First-principles data

Task: estimate the the RPA on formation and cohesion (on r2SCAN's orbitals) result for ilmenite-type CuVO3 [R-3].
Answer: RPA-calculated E_form -1.81 eV/atom

Q: What does the RPA on formation and cohesion (on r2SCAN's orbitals) give for Y4Sc5Zr2Rh9B16 [P-6m2] (remark: from hcp Zr)?
A: The RPA-calculated E_form is -0.84 eV/atom.

Q: What does the RPA on formation and cohesion (on r2SCAN's orbitals) give for SrMn2P2 (strontium manganese phosphide) [I4/mmm] (remark: from α-Mn)?
A: The RPA-calculated E_form is -0.93 eV/atom.

Q: What does the RPA on formation and cohesion (on r2SCAN's orbitals) give for Cu2GaAlS4 (copper gallium aluminum sulfide) [I-4]?
A: The RPA-calculated E_form is -0.89 eV/atom and the cohesive energy E_coh from ACFDT-RPA is 3.81 eV/atom.

As measured, CoSi2 (Fm-3m) has a formation enthalpy of -102.8 kJ/mol.
Q: What does the RPA on formation and cohesion (on r2SCAN's orbitals) give for fluorite-type CoSi2 [Fm-3m] (remark: from ferromagnetic hcp Co)?
A: The RPA-calculated E_form is -0.32 eV/atom.

Q: What does the RPA on formation and cohesion (on r2SCAN's orbitals) give for MgB3C2N [C2/c]?
A: The RPA-calculated E_form is -0.48 eV/atom and the cohesive energy E_coh from ACFDT-RPA is 5.78 eV/atom.

Q: What does the RPA on formation and cohesion (on r2SCAN's orbitals) give for RbCaScS3 (rubidium calcium scandium sulfide) [P21/m]?
A: The RPA-calculated E_form is -2.12 eV/atom.

Task: estimate the the RPA on formation and cohesion (on r2SCAN's orbitals) result for Al3BC3 [P63/mmc].
Answer: RPA-calculated E_form -0.28 eV/atom and cohesive energy E_coh from ACFDT-RPA 5.51 eV/atom

In the lab, Be3N2 (Ia-3) shows a formation enthalpy of -560 kJ/mol.
Q: What does the RPA on formation and cohesion (on r2SCAN's orbitals) give for Be3N2 [Ia-3]?
A: The RPA-calculated E_form is -1.22 eV/atom and the cohesive energy E_coh from ACFDT-RPA is 5.04 eV/atom.

Task: estimate the the RPA on formation and cohesion (on r2SCAN's orbitals) result for Sr2ScO3Cl [P4/nmm].
Answer: RPA-calculated E_form -3.34 eV/atom and cohesive energy E_coh from ACFDT-RPA 5.56 eV/atom

Task: estimate the the RPA on formation and cohesion (on r2SCAN's orbitals) result for CaSiP2 [I-42d].
Answer: RPA-calculated E_form -0.76 eV/atom and cohesive energy E_coh from ACFDT-RPA 3.94 eV/atom

Q: What does the RPA on formation and cohesion (on r2SCAN's orbitals) give for CaCuN (calcium copper nitride) [P42/mmc]?
A: The RPA-calculated E_form is -0.58 eV/atom and the cohesive energy E_coh from ACFDT-RPA is 3.77 eV/atom.

Task: estimate the the RPA on formation and cohesion (on r2SCAN's orbitals) result for B5C36N5 [P1].
Answer: RPA-calculated E_form -0.23 eV/atom and cohesive energy E_coh from ACFDT-RPA 6.92 eV/atom

Q: What does the RPA on formation and cohesion (on r2SCAN's orbitals) give for AlSi2C2N [Cmc21]?
A: The RPA-calculated E_form is -0.73 eV/atom and the cohesive energy E_coh from ACFDT-RPA is 5.92 eV/atom.

Task: estimate the the RPA on formation and cohesion (on r2SCAN's orbitals) result for BaAgSb (barium silver antimonide) [I41md].
Answer: RPA-calculated E_form -0.85 eV/atom and cohesive energy E_coh from ACFDT-RPA 3.28 eV/atom

Experimentally, NaI (Fm-3m) has a formation enthalpy of -288 kJ/mol, or -1.49 eV/atom (298 K) and a cohesive energy of 120.8 kcal/mol (298 K).
Task: estimate the the RPA on formation and cohesion (on r2SCAN's orbitals) result for NaI [P63/mmc].
Answer: RPA-calculated E_form -1.53 eV/atom and cohesive energy E_coh from ACFDT-RPA 2.62 eV/atom

In the lab, BaSi2 (Pnma) shows a formation enthalpy of -0.529 eV/atom (298 K).
Q: What does the RPA on formation and cohesion (on r2SCAN's orbitals) give for orthorhombic BaSi2?
A: The RPA-calculated E_form is -0.41 eV/atom and the cohesive energy E_coh from ACFDT-RPA is 3.99 eV/atom.

Q: What does the RPA on formation and cohesion (on r2SCAN's orbitals) give for Ag3RuS8 (silver ruthenium sulfide) [R-3]?
A: The RPA-calculated E_form is -0.14 eV/atom and the cohesive energy E_coh from ACFDT-RPA is 3.19 eV/atom.

Q: What does the RPA on formation and cohesion (on r2SCAN's orbitals) give for AgHg2GaS4 (silver mercury gallium sulfide) [I-4]?
A: The RPA-calculated E_form is -0.41 eV/atom and the cohesive energy E_coh from ACFDT-RPA is 2.56 eV/atom.

Task: estimate the the RPA on formation and cohesion (on r2SCAN's orbitals) result for Cu2AuGe (copper gold germanide) [Pmmn].
Answer: RPA-calculated E_form 0.02 eV/atom and cohesive energy E_coh from ACFDT-RPA 3.40 eV/atom

Task: estimate the the RPA on formation and cohesion (on r2SCAN's orbitals) result for defect chalcopyrite ZnAl2Se4.
Answer: RPA-calculated E_form -1.06 eV/atom and cohesive energy E_coh from ACFDT-RPA 3.50 eV/atom

Task: estimate the the RPA on formation and cohesion (on r2SCAN's orbitals) result for Ba5TeS4 [R-3m].
Answer: RPA-calculated E_form -2.35 eV/atom and cohesive energy E_coh from ACFDT-RPA 4.56 eV/atom

Task: estimate the the RPA on formation and cohesion (on r2SCAN's orbitals) result for intermetallic K2CdSn [Cmcm] (remark: from white Sn).
Answer: RPA-calculated E_form -0.26 eV/atom

Task: estimate the the RPA on formation and cohesion (on r2SCAN's orbitals) result for Zr2(CN2)N2 [P-3m1] (remark: from hcp Zr).
Answer: RPA-calculated E_form -1.10 eV/atom

Q: What does the RPA on formation and cohesion (on r2SCAN's orbitals) give for CuAl3Te5 [P1]?
A: The RPA-calculated E_form is -0.57 eV/atom and the cohesive energy E_coh from ACFDT-RPA is 3.24 eV/atom.

Measurements on WO2 (P21/c) find a formation enthalpy of -590 kJ/mol (298 K) and a cohesive energy of 6.71 eV per atom (heats of formation).
Task: estimate the the RPA on formation and cohesion (on r2SCAN's orbitals) result for WO2 (tungsten oxide) [P63/mmc].
Answer: RPA-calculated E_form -1.94 eV/atom and cohesive energy E_coh from ACFDT-RPA 6.38 eV/atom

As measured, Sr2TiO4 (I4/mmm) has a formation enthalpy of -2309.2 kJ/mol (298 K).
Task: estimate the the RPA on formation and cohesion (on r2SCAN's orbitals) result for Ruddlesden-Popper Sr2TiO4 [I4/mmm] (remark: from hcp Ti).
Answer: RPA-calculated E_form -3.32 eV/atom

Q: What does the RPA on formation and cohesion (on r2SCAN's orbitals) give for BAsO3 [R3]?
A: The RPA-calculated E_form is -1.89 eV/atom and the cohesive energy E_coh from ACFDT-RPA is 5.04 eV/atom.

Task: estimate the the RPA on formation and cohesion (on r2SCAN's orbitals) result for Sc2NiPt [Fm-3m].
Answer: RPA-calculated E_form -0.88 eV/atom and cohesive energy E_coh from ACFDT-RPA 5.31 eV/atom

Q: What does the RPA on formation and cohesion (on r2SCAN's orbitals) give for Hf3AlN (hafnium aluminum nitride) [Cmcm]?
A: The RPA-calculated E_form is -0.95 eV/atom and the cohesive energy E_coh from ACFDT-RPA is 6.35 eV/atom.

Task: estimate the the RPA on formation and cohesion (on r2SCAN's orbitals) result for Cu2AtI [I-42d].
Answer: RPA-calculated E_form -0.23 eV/atom and cohesive energy E_coh from ACFDT-RPA 2.47 eV/atom

Q: What does the RPA on formation and cohesion (on r2SCAN's orbitals) give for B13As3 [P1]?
A: The RPA-calculated E_form is -0.11 eV/atom and the cohesive energy E_coh from ACFDT-RPA is 5.19 eV/atom.